Computed values

| formula | space group | system | theory | remark | effective mass of electrons [m_0] |
|---|---|---|---|---|---|
| YNbO4 | P-4m2 | - | DFT (PBE) | doubtful | 0.65 |
| ScInAlGaO6 | R3 | - | vdW-DF | - | 0.36 |
| GeF2 | P212121 | - | DFT (PBE) | - | 0.96 |
| Ge3Si3N8 | P-6 | - | DFT (PBEsol) | - | 0.37 |
| InTaCl8 | P2 | - | DFT-LDA | doubtful | 1.98 |
| WMo3S8 | Imm2 | (010)-plane biaxial strain: -0.8% | PBE+D3(BJ) | doubtful | 0.54 |
| Sr2BiNbO6 | Amm2 | - | r2SCAN meta-GGA | - | 0.84 |
| Y2TaNO8 | Cm | - | r2SCAN meta-GGA | - | 1.73 |
| AgGaSeS | I212121 | (001)-plane biaxial strain: -1% | DFT-LDA | - | 0.07 |
| ScGaAlN3 | Cc | - | vdW-DF2 | - | 0.76 |
| Sr2TiZrO6 | P4/mmm | - | DFT (PBE) | doubtful | 0.70 |
| BaZnNF | P4/nmm | - | DFT (PBE) | - | 0.31 |
| In4Ga2P3As3 | Cm | ε_[001] = -2%, uniaxial | DFT (PBEsol) | doubtful: the gap is so narrow that the bands may be inverted | 0.02 |
| Ga2AlN3 | P3m1 | ε_[11-20] = +3%, uniaxial | PW91 | - | 0.18 |
| ScAl2GaO6 | R3 | - | DFT (PBEsol) | - | 0.44 |
| GeSi3 | Cm | - | DFT-LDA | doubtful | 0.27 |
| ZnSiN2 | P3m1 | - | DFT (PBEsol) | - | 0.25 |
| YLuO3 | R3c | +1.5% uniaxial strain along [11-20], other dimensions held | DFT (PBEsol) | - | 0.43 |
| Li7TaO6 | R3 | ε_[0001] = +4.5%, uniaxial | rev-vdW-DF2 | - | 2.18 |
| RuIn3 | P42/mnm | ε_[001] = +1.5%, uniaxial | r2SCAN meta-GGA | - | 0.73 |
| Sc3Al2N5 | R-3m | +2.4% biaxial (0001) strain at constant perpendicular cell length | DFT (PBE) | - | 0.36 |
| HfZrO4 | P21/m | ε_[100] = -1%, uniaxial | DFT-LDA | - | 0.78 |
| MgGa2GeN4 | I-4 | - | PBE+D3(BJ) | - | 0.18 |
| paraelectric LiTaO3 | - | (0001)-plane biaxial strain: +1.5% | r2SCAN meta-GGA | doubtful | 0.64 |